Simulation summary

| Crystal | Symmetry | System | Method | Remark | Result |
|---|---|---|---|---|---|
| HfTiMoPt | P4mm | - | rSCAN | doubtful: it includes the strain energy of another functional's geometry | formation enthalpy -0.7 eV atom⁻¹ |
| monoclinic potassium rubidium scandium selenide K2RbSc3Se6 | Cm, no. 8 | - | DFT-r2SCAN | - | density 3.991 g cm⁻³; average nearest-neighbor distance 2.870 Å; unit cell dimension a 6.910 Å; lattice constant b 11.97 Å; c 8.106 Å; β (conventional cell) 106.5 ° |
| rhombohedral gallium scandium aluminum oxide Ga6ScAlO12 | R-3, no. 148 | - | r2SCAN+D3(BJ)-ATM | - | harmonic mean of the directional hole effective masses 2.315 m_0; largest normal-mode wavenumber at the simulation cell's Brillouin-zone center 744.6 cm^-1; mixing energy relative to Ga3ScO6 and Ga3AlO6 in the R-3 structure -8.836 meV/atom |
| La2GaAl2Ge | P-6m2 | +1% biaxial strain in the (0001) plane, other dimensions held | DFT-r2SCAN | - | mean density of states in a window of roughly ±0.2 eV centred on EF 0.408 states/eV per atom; elastic strain energy 3.004 meV/atom; average of the two in-plane principal stresses (tension taken as positive) 1.966 GPa |